Task: estimate the r²SCAN result for Si on Ni's site paired with one Ni vacancy in NiSi (Pnma) (remark: not checked against measurements).
Answer: Eb for Ni vacancy and Si on Ni's site (> 0 is attractive) 0.26 eV

Task: estimate the scalar-relativistic LDA result for the copper–molybdenum neutral-atom pair in isolation (classical trajectories on the repulsive branch of the lowest potential curve found, at the stated c.m. energy) (remark: not checked against measurements).
Answer: elastic momentum-transfer cross section Qm at 100 eV 3.85 Å², elastic momentum-transfer cross section Qm at 300 eV 2.44 Å², elastic momentum-transfer cross section Qm at 1000 eV 1.38 Å² and elastic momentum-transfer cross section Qm at 3000 eV 0.748 Å²

Task: estimate the rev-vdW-DF2 result for C2H2(ads) → 2 CH(ads) on IrAl(110) with Al/Ir termination (remark: not checked against measurements).
Answer: reaction energy for separately adsorbed reactants and products 1.17 eV

Q: What does DLPNO-CCSD(T)/CBS//B3LYP-D4 plus ωB97M-V/SMD solvation with no outer waters give for the aqueous equilibrium [InCl(H2O)5]²⁺ + Cl⁻ ⇌ [InCl2(H2O)4]⁺ + H2O (remark: the same calculation in ωB97M-V/SMD missed its lab check; the method's mean absolute error on like measurements is 9.5 log units)?
A: The lg K for complex formation at 25 °C is 13.6.

Q: What does rev-vdW-DF2 give for the elementary step WO(OH)Cl2* + * → WO2Cl2* + H* on tetragonal WSi2(112) with Si termination (remark: this method missed its lab check; the surface itself rearranges)?
A: The ETS − EIS, with the adsorbed reactant as initial state is 0.75 eV.

Q: What does RPBE give for Cl at the coherent Σ3 (112)[1-10] twin STGB of Mo (bcc) (GB solute coverage = 1.37 atoms nm⁻²) (remark: the same calculation in r2SCAN missed its lab check)?
A: The minimum segregation energy over all sites, relative to the most stable bulk Mo site (negative if bound) is -0.55 eV.

Task: estimate the optB88-vdW//r2SCAN+rVV10 result for the reaction BuCCH → C6H9* + H* (by C-H scission, opening one of the surface's Si-N bonds; BuCCH = 1-hexyne) on NH2/NH-terminated amorphous Si3N4 (4.3 NH2/nm², 4.3 NH/nm²) (1.16 nm² periodic slab model) (remark: not checked against measurements; its edge-sharing tetrahedra may be unusually reactive; one patch of a glass that a learned potential made; the slab has a lower form).
Answer: reaction energy with the products still adsorbed, referenced to the separated reactants -0.62 eV

Task: estimate the r2SCAN+rVV10 result for the reaction Hf(NEtMe)4 → C12H31HfN4* + H* (by C-H scission; Hf(NEtMe)4 = tetrakis(ethylmethylamido)hafnium) at a full inhibitor layer of butanethiol (bound by BuSH → C4H9S* + ½ H2; 5.7 per nm²), less one molecule per cell, on bare ruthenium(0001) (1.57 nm² periodic slab model) (remark: not checked against measurements).
Answer: ΔETS (vs. separated reactants) 1.12 eV, reaction barrier from the adsorbed state 1.86 eV, ΔETS = ETS(with inhibitor) − ETS(without inhibitor), best site on each surface 4.58 eV and reaction energy with the products still adsorbed, referenced to the separated reactants 0.56 eV

Task: estimate the detailed balance with unit sticking on r2SCAN+rVV10//rev-vdW-DF2 result for MoH2Cp2 adsorbed on Si-terminated hexagonal MoSi2(10-11) (remark: the same calculation in rev-vdW-DF2 missed its lab check on binding energies).
Answer: log10 of the desorption rate constant in s⁻¹ at 200 °C 3.5, log10 of the desorption rate constant in s⁻¹ at 300 °C 5.9 and log10 of the desorption rate constant in s⁻¹ at 400 °C 7.5

Task: estimate the r2SCAN+rVV10 result for in-plane Mo_Se + V_Se pair in a suspended 2H-MoSe2 monolayer (remark: not checked against measurements).
Answer: Eb for neutral defects (> 0 is attractive) 0.61 eV

Task: estimate the HSE06 ΔSCF on r2SCAN+rVV10 geometries result for an N atom (in a molecule with no bond to the surface; bonded to 2 C and Hf; accepting an H bond from O; one of 4 alike) of intact adsorbed Hf(NEt2)4 on (101) face of alpha-cristobalite SiO2 carrying 4.9 hydroxyls per square nanometre as single silanols (at a coverage of 0.61/nm²) (remark: not checked against measurements; at best metastable, as a reacted form is lower).
Answer: core-level N 1s binding-energy shift (relative to N bonded to 2 C and Hf in gaseous Hf(NEt2)4) 0.30 eV

Q: What does binary-encounter-Bethe (BEB) theory on Hartree-Fock orbitals with an ωB97M-V threshold give for gaseous MoCl5(NHMe) (name: pentachloro(methylamido)molybdenum) (remark: not checked against measurements; Hartree-Fock's electronic state may differ from DFT's)?
A: The ionization rate constant Kiz for Maxwellian electrons at Te = 2 eV is 3.7e-16 m³/s, the ionization rate constant Kiz for Maxwellian electrons at Te = 3 eV is 3.7e-15 m³/s, the ionization rate constant Kiz for Maxwellian electrons at Te = 5 eV is 2.8e-14 m³/s and the ionization rate constant Kiz for Maxwellian electrons at Te = 10 eV is 1.6e-13 m³/s.

Q: What does HSE06 give for Zn/Ti co-substituted wurtzite Al0.67Sc0.33N with cation-site fractions of 8.33% Zn and 8.33% Ti (no applied stress, one SQS realization with cell contents Al24Sc16Ti4Zn4N48) (remark: the same calculation in r2SCAN+rVV10 missed its lab check; functionals disagree widely)?
A: The kt² is 27.8 %.

Task: estimate the r²SCAN result for a Zn atom (bonded to 5 O at 1.99 to 2.25 Å) in amorphous In-Ga-Zn oxide (In:Ga:Zn = 5:1:6) (defect-free, quenched sample 4) (remark: such values missed their lab check; a learned potential made the glass).
Answer: C_Q(⁶⁷Zn) -15.4 MHz and EFG asymmetry parameter η 0.88

Q: What does HSE06 on r2SCAN geometries give for an O atom (bonded to 2 In, 1 Ga and 1 Zn; 3.87 Å from the defect) at interstitial H (charge +1; as a hydroxyl; nearest metals Zn at 2.4 Å, In at 2.5 Å, In at 2.7 Å, In at 2.7 Å and Zn at 3.6 Å) in reduced-density amorphous InGaZnO4 (ρ = 5.24 g cm⁻³) (remark: such values missed their lab check; a learned potential made the glass)?
A: The NQCC C_Q for ¹⁷O is 5.37 MHz.

Q: What does r²SCAN give for an interstitial H atom paired with Si on the Hf site (H_{i}–Si_{Hf}) in ordered Hf0.5Zr0.5O2 (Pc) (-1 charge state, polar o-phase, Hf and Zr ordered on alternate (001) planes)?
A: The average Bader charge of 2 O atoms 2.0 Å from the defect center is -1.51 e, the Bader charge of one O atom 2.1 Å from the defect center is -1.51 e, the Bader charge of one O atom 2.4 Å from the defect center is -1.28 e, the average Bader charge of 2 O atoms 2.5 Å from the defect center is -1.29 e, the Bader charge of one O atom 2.6 Å from the defect center is -1.27 e and the Bader charge of one O atom 3.4 Å from the defect center is -1.32 e.

Q: What does DD-r2SCAN give for the O vacancy paired with Nb on the Hf site (VO–NbHf) in monoclinic HfO2 (P21/c) (O site surrounded by 3 Hf atoms averaging 2.08 Å away, m_tot(q = +2) = 1 μB, m_tot(q = +1) = 0 μB)?
A: The double donor level (+1/+2) above Ev is 4.03 eV and the double donor level (+1/+2) below Ec is 2.55 eV.

Q: What does RPBE//rev-vdW-DF2 give for the CCCHCHCHCHCHO adsorbate on Cu(111) (remark: the same calculation in rev-vdW-DF2 missed its lab check)?
A: The energy of formation from CH4(g), H2O(g) and H2(g) is 12.69 eV.

Task: estimate the r2SCAN + SOC result for Li2RhGa (F-43m) (remark: not checked against measurements).
Answer: G/A (ballistic) across (001) 0.806 ×10¹⁵ S/m², G/A (ballistic) across (110) 0.763 ×10¹⁵ S/m², G/A (ballistic) across (111) 0.764 ×10¹⁵ S/m² and mean ballistic G/A, averaged over all planes 0.781 ×10¹⁵ S/m²

Task: estimate the DD-PBE0 on r2SCAN+rVV10 geometries result for the anatase polymorph of TiO2 with 2 O-site vacancies and substitution of 4 Ti by Ga per 8 formula units (most stable arrangement identified, P1 cell fully relaxed at 0 GPa) (remark: not checked against measurements; the anatase cell is probably only metastable; the anatase cell is partly reconstructed).
Answer: calculated band-gap energy 4.9 eV

Task: estimate the r2SCAN on HSE06 geometries result for N on the O site paired with Cu on the Zn site (NO–CuZn) in ZnO (charge 0, spin 1, about C1 symmetry, nucleus: N with 1 Cu at 1.82 Å and 3 Zn at 1.96 to 2.06 Å, part of the defect, 1.82 Å from the atom with the most spin) (remark: in a test radical the isotropic part was over 25% off the all-electron value).
Answer: a_iso(¹⁴N) 25.2 MHz and ¹⁴N anisotropic hyperfine constant b (A∥ = a + 2b) 5.23 MHz

Task: estimate the r2SCAN-D4//ωB97X-D3(BJ) result for gaseous WHCl4⁺ (singlet, cation of: tetrachlorohydridotungsten).
Answer: electronic energy difference (triplet minus singlet) 0.98 eV

Task: estimate the r2SCAN+rVV10 result for Zn/Ti co-substituted wurtzite GaN with cation-site fractions of 16.7% Zn and 16.7% Ti ((0001) film, -2% biaxial strain, one Ga32Zn8Ti8N48 SQS, single-domain) (remark: this method missed its lab check).
Answer: piezoelectric strain coefficient d33,f of a clamped thin film, normal to the film plane 1.61 pm/V

Q: What does optB88-vdW//rev-vdW-DF2 give for the reaction cyclo[CH2CH2CH2CH2CH2]* → cyclo[CH2CH2CH2CH2CH]* + H* on Rh(111) (remark: not checked against measurements)?
A: The reaction energy for separately adsorbed reactants and products is 0.08 eV.

Q: What does scalar-relativistic PBE0 give for an isolated pair of neutral Be and F atoms (lowest electronic state found, classical scattering by the repulsive part of the potential, by centre-of-mass energy) (remark: not checked against measurements)?
A: The elastic momentum-transfer cross section Qm at 100 eV is 1.15 Å², the elastic momentum-transfer cross section Qm at 300 eV is 0.526 Å², the elastic momentum-transfer cross section Qm at 1000 eV is 0.177 Å² and the elastic momentum-transfer cross section Qm at 3000 eV is 0.0559 Å².

Task: estimate the RPBE//rev-vdW-DF2 result for the loss of one Cl atom from adsorbed AlCl3 to the Al/Co-terminated CoAl(110) surface, leaving AlCl2* and Cl* (remark: this method puts whole depositions too far uphill).
Answer: reaction energy for separately adsorbed reactants and products -0.29 eV

Task: estimate the harmonic transition-state theory on rev-vdW-DF2 result for Ta(NH3)I3* decomposition to TaI3* and NH3* over the N-terminated (10-11) facet of epsilon-TaN (remark: this method missed its lab check on barriers; only an estimate, as no saddle converged).
Answer: base-10 logarithm of the forward reaction rate constant in s⁻¹ at 200 °C 7.5, base-10 logarithm of the forward reaction rate constant in s⁻¹ at 300 °C 8.6, base-10 logarithm of the forward reaction rate constant in s⁻¹ at 400 °C 9.5 and common logarithm of the rate constant of the back reaction in s⁻¹ per site, at 300 °C and unit coverages 1.7

Task: estimate the r2SCAN+rVV10 with HSE06 band edges result for Ge on the Te site (GeTe) in rhombohedral Sb2Te3 (R-3m) (Wyckoff 6c, CN = 3 (Sb), d_avg = 3.00 Å) (remark: a further charge may be stable; this method missed its lab check).
Answer: q_max (stable charge states) 0.00 e and lower limit of the stable charge states -2 e

Q: What does LDA give for layered hexagonal (held flat) AlN with Y on 16.7% of the cation sites (clamped to the wurtzite phase's (0001) plane at -1% biaxial strain, one quasi-random Al40Y8N48 cell) (remark: not checked against measurements)?
A: The lattice constant a is 3.174 Å and the unit-cell parameter c is 4.649 Å.

Task: estimate the ωB97M-V//PBE0-D3(BJ) result for the gas-phase reaction Ta(iBu)F4 → TaF4 + iBu.
Answer: bond-breaking enthalpy at 298 K 278.7 kJ mol⁻¹, reaction Gibbs free energy at 298 K and 1 bar 223 kJ mol⁻¹, reaction Gibbs free energy at 500 K and 1 bar 183 kJ mol⁻¹ and reaction Gibbs free energy at 700 K and 1 bar 143 kJ mol⁻¹

Task: estimate the r²SCAN result for H at the coincidence-type interphase boundary between (111)-oriented Cu and (0001)-oriented, Ta-terminated trigonal Ta2N (areal solute density 1/0.72 nm⁻², commensurate 13:9 surface cells, θ = 13.9°, ε(Ta2N) = -1.2%, -1.2%) (remark: not checked against measurements; an idealized interface, with no sites tried inside the Ta2N; the conductor would break within itself first).
Answer: interstitial-solute segregation energy to the Ta2N fracture surface from bulk copper (negative for favorable segregation) -1.64 eV

Q: What does PBEsol give for Be/Zr co-substituted wurtzite AlN with cation-site fractions of 4.17% Be and 4.17% Zr (no applied stress, one SQS realization with cell contents Al44Be2Zr2N48)?
A: The static dielectric constant perpendicular to c at fixed strain is 8.83 and the static dielectric tensor component ε33 at fixed strain is 10.75.